DFT results

Task: estimate the r2SCAN+rVV10 with HSE06 band edges result for Im-3m Nb(100) on Fm-3m PbSe(100) (remark: this method failed a lab check: a barrier's change between two metals on one substrate).
Answer: EF − Ev at the interface 0.553 eV

Task: estimate the HSE06 + spin-orbit coupling result for ZnTe/CdS0.25Se0.75 on ZnTe(001).
Answer: conduction band offset ΔEc (positive if lower in the first layer) -1.36 eV, valence band offset ΔEv (positive if lower in the second layer) 0.872 eV, theoretical band gap of the first layer 1.99 eV and theoretical band gap of the second layer 1.50 eV